Computed values

When an ordered monolayer of the alkene C14H28 (Ge-H* + R-CH=CH2 → Ge-CH2CH2R*, R = dodecyl) on Ge(111) with a full monolayer of atomic H in atop positions (4.81 molecules per square nanometre, with 2 in the computational cell) is calculated with optB88-vdW on rev-vdW-DF2 geometries (remark: not checked against measurements), the reaction energy per molecule relative to the uncoated surface and gas-phase molecules (negative = favorable) is -2.76 eV. When an N vacancy near the interface of Si3N4 on the polar faces of Al0.25Ga0.75N (1.4 Å into the Al0.25Ga0.75N from interface 1, the metal face, (0001), of Al0.25Ga0.75N against Si3N4, at a site bonded to 4 Ga) is calculated with hybrid DFT (HSE06) (remark: one site in one model; this method missed its lab check), the optical (vertical) defect level for charge +1 → 0, referenced to the valence band edge of Al0.25Ga0.75N is 3.89 eV, the relaxation energy after the vertical transition from charge +1 to 0 is 0.63 eV, the optical (vertical) defect level for charge 0 → +1, referenced to the valence band edge of Al0.25Ga0.75N is 2.52 eV, the relaxation energy after the vertical transition from charge 0 to +1 is 0.74 eV and the mass-weighted structural difference between the equilibrium geometries in charge states +1 and 0 is 2.6 amu^½ Å. When the gas-phase protolysis Pt(CH3)3Cp + HCl → Pt(CH3)2CpCl + CH4 is calculated with ωB97X-D3(BJ), the entropy of reaction at 298 K and 1 bar is -17.7 J/(mol K). We ran optB88-vdW//rev-vdW-DF2 on the reaction Hf(NH3)CpCl3* → Hf(NH2)CpCl3* + H* on Hf/N-terminated HfN(100) (remark: the same calculation in rev-vdW-DF2 missed its lab check; an adsorbate's ring lies on the surface, and has nearly left its metal; the barrier may be far too high, as the path may not begin at the reactant's lowest pose) and found that its activation energy from the adsorbed reactant is 1.95 eV. When an O atom (bonded to 4 Zn at 1.89 to 1.98 Å) in amorphous indium-zinc oxide (1:5 In:Zn) (pristine, quenched model 4) is calculated with LAK on r2SCAN geometries (remark: such values missed their lab check; a learned potential made the glass), the ¹⁷O C_Q is -2.11 MHz. We ran DFT (r2SCAN) on As on Si's site next to a vacancy of Si in α-quartz SiO2 (space group P3221) (in its lowest form at each charge) (remark: depends on the cell's size; not checked against measurements) and found that its relaxation volume for q = +1, EF at the VBM is -6.8 Å^3 and its relaxation volume in charge state +1 with the Fermi level at the conduction band minimum is 8.2 Å^3. We ran DD-PBE0 on HSE06 geometries on a B–Cl defect pair (B_Si–Cl_C) in 4H-carborundum (4H polytype, charge -1, spin 1/2, on the hexagonal site of C and the quasi-cubic site of Si, about C1 symmetry, nucleus: C with 4 Si at 1.83 to 1.89 Å, 1.83 Å from the atom with the most spin) and found that its isotropic HFCC for ¹³C is 33.1 MHz, its dipolar ¹³C hyperfine coupling constant T (A∥ = a_iso + 2T) is 1.92 MHz and its spin density integrated over the atom's Voronoi cell is 0.032 electrons. We ran PBEsol ΔSCF on r2SCAN+rVV10 geometries on a C atom (bonded to 2 H, N and C; one of 2 alike) of intact adsorbed HNEt2 on bare α-Al2O3 (0001) substrate (adsorbate coverage of 0.73 per nm²) and found that its C 1s core-level binding energy (CLBE, from the surface's pre-adsorption vacuum level, aligned to one measured peak) is 291.54 eV.